* NbMoN in P4/nmm, -2% biaxial strain in the (001) plane: WC density of states within about 0.2 eV of the Fermi level 0.275 states/eV per atom